Calculated properties

Formula; Symmetry; Case; Theory; Remark; Result
OH-terminated β-Ga2O3(010) with 5.8 terminal and 5.8 bridging hydroxyls per nm²; -; "S atom (in SH; bonded to H, and to Ga of the surface; accepting an H bond from O) of the adsorbed product of the step OH* + H2S → SH* + H2O, coverage 0.73 × 10¹⁴ cm⁻²"; PBEsol ΔSCF on r2SCAN+rVV10 geometries; "not checked against measurements; the product may have lower forms"; S 2p3/2 chemical shift referenced to the sulfur atom bonded to 2 H in the free H2S molecule -2.95 eV
PtSSe on ZrS2 with the S plane at the interface (S-Pt-Se upward), sliding from AbC AbC to AbC BcA stacking; -; anion positions in capital letters, lowest plane first, strained to remove the lattice mismatch; r2SCAN+rVV10; not checked against measurements; "lattice const. 3.640 Å; biaxial strain in the ZrS2 layer -1.01 %; biaxial lattice strain of the PtSSe layer (S-Pt-Se upward from the bottom) 0.92 %; magnitude of the vacuum-level difference across a freestanding PtSSe layer on this lattice 0.736 V; shift in the vacuum electrostatic potential step, Δ(V_above − V_below) 85.2 mV; switchable out-of-plane polarization P_2D (half the absolute change in dipole per area) 0.377 pC/m"
Mg1 Se8 Zn7; F-43m; S(Se) center, ordered alloy, 16e site, 3 Zn + 1 Mg neighbours at a mean 2.47 Å, pure elements as reservoirs; rev-vdW-DF2 with HSE06 band edges; not checked against measurements; "defect formation energy at mid-gap -0.37 eV; favoured charge state with the Fermi energy at the middle of the band gap 0.00 e"
boron-doped amorphous silica (4 B per 15 Si, Si30B8O72 supercell); -; one HF molecule; rev-vdW-DF2 on r2SCAN+rVV10 geometries; "not checked against measurements; the glass is a bond-switching model; in some cells one of the path's saddles is unconfirmed, so the barrier may be too low"; "energy barrier for permeation from the gas phase to the highest saddle point on the most favourable path through the glass, median across 5 simulation cells 0.14 eV; median Ea for diffusion (highest transition state on the easiest route through the glass vs. the most stable site, n = 5 cells) 0.65 eV"
unsupported (101) nanosheet comprising 6 cationic layers of t-ZrO2 (P42/nmc); -; indexed on a 3.6 × 3.6 × 5.2 Å cell, with 2 H2O taken up on each face, doped with 1 La for Zr and 1 interstitial H per 45 Å² cell, dopants in the middle layers; r2SCAN+rVV10; not checked against measurements; "average bond-vector distortion on doping, cation layer 1 from the surface, two-face average 0.09 Å; average bond-vector distortion on doping, cation layer 2 from the surface, two-face average 0.10 Å; average bond-vector distortion on doping, cation layer 3 from the surface, two-face average 0.23 Å"
a 5-atom Co cluster on β-Si3N4(10-10) with 4.5 NH2 and 4.5 NH per nm²; -; lowest form found, unreacted with the surface; r2SCAN+rVV10; "this method missed its lab check; rests on an intact structure that is metastable against reacting with the surface; the program warned about an electronic state; the reference is hcp Co, though this method puts fcc lower"; excess energy per atom relative to the bulk metal 2.08 eV
bare Cu2O (111) substrate; -; "Si atom (in Cl3Si; bonded to 3 Cl, and to O of the surface) of reacted SiCl4 (split into Cl3Si (on Cu and O) and Cl (on Cu)), coverage 0.81 × 10¹⁴ cm⁻²"; r2SCAN+rVV10; "another termination may be more stable; the surface is metastable, as it has a lower form; includes a rearrangement of the slab; other products may be lower"; "minimum Si–Cl bond length 2.01 Å; longest Si–Cl bond 2.12 Å; d(Si–O_surf) 1.61 Å; height relative to the topmost heavy atom of the surface before adsorption 1.6 Å"
Cl on O's site in amorphous In-Ga oxide (In:Ga = 1:5); -; at an O site originally bonded to Ga at 1.89 Å, Ga at 1.93 Å, Ga at 2.06 Å, Ga at 2.28 Å; DFT (r2SCAN); "a learned potential made the glass; not checked against measurements; one site in one model; includes a lasting rearrangement of the glass; a lower form of another sort isn't counted"; Fermi level, counted upwards from the conduction band minimum, at which the ion takes two electrons and parts into a neutral O vacancy and a distant ion (charge +1) 0.21 eV
Al1 C1 Ti2; P63/mmc; bound F–vacancy pair, with the vacancy on the Al site,, nearest neighbors of F: 3 Ti; PBEsol on rescaled r2SCAN geometries; not checked against measurements; "binding energy of interstitial fluorine to the vacancy excluding ZPE (positive for attraction) 1.68 eV; F–vacancy binding energy (relative to interstitial F, positive for attraction, with r2SCAN ZPE correction) 1.66 eV"
Si3 Ti5; P63/mcm; Br interstitial migration, highest-lying saddle configuration for diffusion in 3D, bromine neighboured by 2 Si and 6 Ti, host silicon dislodged from lattice sites; DFT (r2SCAN); -; "smallest ħω of the three localized Br modes in a rigid host lattice 23 meV; energy quantum of the second-highest of the three localised bromine vibrations with the host held fixed 27 meV; vibrational quantum hν of Br in a rigid host (stiffest of three modes) 31 meV"
F adatom on single-layer 1T-PtS2; -; -; rev-vdW-DF2; not checked against measurements; adatom adsorption energy E_ads (gas-phase atom as zero, negative if bound) -2.097 eV
monoclinic HfO2; P21/c; Sn(Hf)-Y(Hf), ground-state structure at each charge state q; HSEsol; not checked against measurements; "trace of the relaxation volume tensor for q = +1, EF at the VBM 9.1 Å^3; defect relaxation volume in charge state +1 at EF = E_CBM 10.9 Å^3"
bixbyite In2O3; Ia-3; Ir(In) center, charge +3, spin 3/2, on the In site with 6 O at a mean 2.18 Å, about S6 symmetry, nucleus: Ir with 6 O at 1.93 Å, part of the defect and with the most spin; hybrid DFT (HSE06); "transition-metal guests' couplings missed their lab check; the orbital term is left out, and may be large; the isotropic part lacks core polarization; in a test radical the isotropic part was over 25% off the all-electron value"; anisotropic ¹⁹³Ir hyperfine constant b (A∥ = a + 2b) 0.25 MHz
Si–Ge bond-breaking reaction in the etching of SiGe by aqueous OH⁻ with N(CH3)4⁺, modeled by the Si(GeH3)2(OH)-GeH3 cluster; -; 3 additional explicit water molecules, 1 M preassociated etchant, associative pathway; ωB97M-V/SMD//B3LYP-D4; this method missed its lab check; "ΔEel(separated reactants → reactant complex) -92.9 kJ/mol; Eel(TS1, Si-O formation) − Eel(separated reactants) -39.0 kJ/mol; electronic energy of formation of the first intermediate (adduct) from the isolated reactants -76.2 kJ/mol; ΔEel(separated reactants → IM2, bond broken and new group on the central atom) -95.1 kJ/mol; electronic energy of TS3 (H transfer) relative to the separated reactants -70.7 kJ/mol; product complex (PC) electronic energy relative to infinitely separated reactants -150.2 kJ/mol"
gaseous Ir(CO)(CNMe); -; name: carbonyl(methyl isocyanide)iridium; G0W0@ωB97X-D3(BJ)//ωB97X-D3(BJ); not checked against measurements; "binding energy of occupied level 13, counted from the highest, with levels of like energy grouped 19.1 eV; binding energy of occupied level 14, counted from the highest, with levels of like energy grouped 25.6 eV; binding energy of occupied level 15, counted from the highest, with levels of like energy grouped 30.5 eV; binding energy of occupied level 16, counted from the highest, with levels of like energy grouped 34.1 eV"
bare TiN(100); -; ordered monolayer of the phosphonic acid C6H6F9O3P (R-PO(OH)2 → RPO3H* + ½ H2, R = 1H,1H,2H,2H-perfluorohexyl), 3.2 molecules per nm², 2 per cell; r2SCAN+rVV10 on rev-vdW-DF2 geometries; not checked against measurements; "monolayer formation energy per molecule from the uncoated substrate and the vapor (negative values favorable) -3.82 eV; surface work function prior to functionalisation 2.79 eV"
Ga1 P1; F-43m; Ga-site Si at a perfect 60° dislocation with Ga core, Burgers vector 1/2⟨110⟩, line along ⟨110⟩, glide plane (111), core structure: glide set, with a 5/7 ring and a single period, one defect per 15.4 Å of line; DFT (r2SCAN); "this method missed its lab check in Si; includes the potential of a charged line, which depends on the cell"; "binding energy to the dislocation (positive = attractive) for a mid-gap Fermi level, charge state -1 at the core and +1 in the bulk 0.86 eV; defect–dislocation interaction energy at defect charge q = +1, with attraction counted as positive 0.40 eV"
Ni; Fm-3m; stretched along [211], otherwise unconstrained; DFT-PBEsol; past the first instability in PBEsol; "minimum Ni–Ni distance at maximum stress among atoms that are neighbors in the unstrained crystal 2.36 Å; maximum Ni-Ni distance at maximum stress among pairs that are neighbors at zero strain 2.81 Å"
intermediate of the proton-transfer (protolysis) reaction MoO(NH2)2Cl2 + NH3 → MoO(NH2)3Cl + HCl in the gas phase; -; singlet state, with the old H-N and the new Mo-N as its only reacting bonds; ωB97X-D3(BJ); -; "Mo–Cl distance (bond broken in the reaction) 3.77 Å; Mayer bond order of the Mo–Cl bond broken in the reaction 0.08; H–N distance (bond broken in the reaction) 1.04 Å; Mayer bond order of the H–N bond broken in the reaction 0.90; Mo-N internuclear distance for the bond formed in going from reactants to products 2.37 Å; MBO(Mo–N) for the bond formed during the reaction 0.46"
otherwise hydrogen-terminated Si(110) surface; -; band of the Si-H stretch of SiH bonded to three Si (one mode per cell) beside the reacting site before the step SnH4(g) → SnH3* + H* (at two bonded surface atoms (bare Si and bare Si)), slab model with a cell area of 1.3 nm²; r2SCAN+rVV10; not checked against measurements; IR band intensity per simulation cell (electric field along the surface normal) 10 km/mol
Mo substituting for Al at the Σ5 (310)[001] symmetric tilt grain boundary in θ-CuAl2; -; segregant areal density 2.2 nm^-2; r2SCAN + Landauer transport; "this method missed its lab check on pure metals' clean boundaries; may include another fault beside the boundary; may not be converged"; "ΔγGB (specific resistance change from the clean GB) 0.501 fΩ m²; resistance-area product 1.00 fΩ m²; mean electron reflection probability 48.1 %; Landauer conductance per unit area 0.4795 ×10¹⁵ S/m²"
a Ga dangling bond (backed by three N) near the interface of SiO2 on the polar faces of GaN; -; 0.7 Å into the GaN from interface 1, the Ga face, (0001), of GaN against SiO2, total charge 0, reaction: among the atoms of Ga-H + H′2, a step that breaks Ga-O, Ga-H and H-H and forms Ga-H and H-H; RPBE; "one path at one site in one model; a more direct path may be much lower; not checked against measurements"; relative energy of the transition structure (zero: neutral passivated defect alone + gaseous H2) 1.18 eV
gas-phase reaction Mo(Me-amd)3 + H2 → MoH(Me-amd)2 + HMe-amd; -; Me-amd: N,N'-dimethylacetamidinato; transition-state theory on PBE0-D3(BJ); "not checked against measurements; oxidative addition wasn't searched"; "log10 of the pseudo-first-order rate constant in s⁻¹ at 100 Pa of co-reactant and 200 °C -12.0; log10 of the pseudo-first-order rate constant in s⁻¹ at 100 Pa of co-reactant and 300 °C -9.2; log10 of the pseudo-first-order rate constant in s⁻¹ at 100 Pa of co-reactant and 400 °C -7.2"
cobalt replacing nickel at a Σ5 (210)[001] symmetrical tilt boundary in CsCl-structured NiAl; -; segregant areal density 2.73 nm^-2; r2SCAN + Landauer transport; "this method missed its lab check on pure metals' clean boundaries; the solute hardly binds there; the solute's site lies off the boundary plane; what a magnetic solute adds depends strongly on the functional; the functionals differ on the solute's moment; may not be converged"; "specific resistance for spin-up electrons 1.55 fΩ m²; RA of the spin-down channel alone 2.65 fΩ m²"
alpha-Al2O3; R-3c; Ta on Al's site, net spin 1 μB at charge +1 and 2 μB at charge 0; HSE06 + one-dimensional multiphonon theory; "other routes probably dominate; depends on where the coupling is taken; such values missed their lab check badly, and real capture can be far faster"; "σn (direct multiphonon, 300 K, q = +1) 1.3e-17 cm²; σn (direct multiphonon, 150 K, q = +1) 1.7e-17 cm²; σn (direct multiphonon, 450 K, q = +1) 1.7e-17 cm²; nonradiative electron capture coefficient at room temperature, direct multiphonon emission, for a center initially in charge state +1 2.4e-10 cm³/s; apparent activation energy for thermally activated electron capture, from σn(T) near 300 K, capture at charge +1 0.01 eV"
single Cr adatom at a triangular-microfacet step edge (B step) on the (111) face of Ag; -; -; transition-state theory on RPBE with r2SCAN+rVV10's prefactor; the same calculation in r2SCAN+rVV10 missed its lab check on barriers; "per-path rate constant for interlayer hopping down the step at 25 °C 1.7e+06 s⁻¹; per-path rate constant for interlayer hopping down the step at 100 °C 2.8e+07 s⁻¹; per-path rate constant for interlayer hopping down the step at 250 °C 6.9e+08 s⁻¹; per-path rate constant for interlayer hopping down the step at 400 °C 4e+09 s⁻¹"
bare Cu(100) surface; -; "C atom (in C2H5; bonded to 3 H and C) of the adsorbed product of the step ZnEt2 → ZnEt* + Et*, coverage 0.99 × 10¹⁴ cm⁻²"; r2SCAN ΔSCF on r2SCAN+rVV10 geometries; "its lab check passed, but had no case like this; the product may have lower forms"; C 1s BE (vs. EF, one-point calibration to experiment) 284.24 eV
added Sb atom in a-La2O3; -; q = 0, ensemble mean over amorphous models, lowest-energy site in each; DFT (r2SCAN); "this method missed its lab check; a learned potential made the glass"; nearest-neighbour distance from Sb 2.13 Å
short-circuited TiN(111)/wz-AlN(0001)/TiN(111) heterostructure with each electrode terminated by its Ti plane; -; 8 cation planes thick, rock-salt TiN strained to fit the film, abrupt single-domain model, with 1/3 N added for each outermost cation at its top interface, polarized toward the top interface; PBEsol with a finer k-mesh on r2SCAN+rVV10 geometries; the same calculation in HSE06 missed its lab check; "Φn (P pointing away from the interface) 1.81 eV; electron barrier Φe at the interface with positive bound polarization charge 2.62 eV; EF − EV at the interface that the polarisation points away from 2.44 eV; p-type SBH (polarization into the interface) 1.63 eV"
vapor-phase conversion of GeH(CH3)3 and Al(CH3)3 into Ge(CH3)4 and AlH(CH3)2 by exchange of ligands; -; -; PW6B95-D3(BJ)//ωB97X-D3(BJ); not checked against measurements; enthalpy of reaction at 298 K 12.1 kJ/mol
Ga1 N1; -; Fe(Ga)-Sc(Ga), charge 0, spin 5/2, about C1 symmetry, nucleus: Ga with 4 N at 1.94 to 1.96 Å, 3.2 Å from the atom with the most spin; hybrid DFT (HSE06); -; "⁶⁹Ga nuclear quadrupole coupling eQV_zz/h -5.04 MHz; asymmetry parameter of the electric-field-gradient (EFG) tensor 0.87; site spin magnetisation (Voronoi-cell integration) 0.010 electrons; s-orbital spin population in the atom's PAW sphere 0.002 electrons; site-projected net spin of p character (PAW sphere) 0.006 electrons; d-projected spin magnetization within the atom's PAW sphere 0.004 electrons"
rhombohedral LaAlO3; -; Ca(La)-Si(Al), q = 0; DFT (r2SCAN); -; "O Bader charge (one atom, 3.9 Å from the defect center) -1.57 e; O Bader charge (one atom, 4.1 Å from the defect center) -1.56 e; O Bader charge (one atom, 4.3 Å from the defect center) -1.56 e"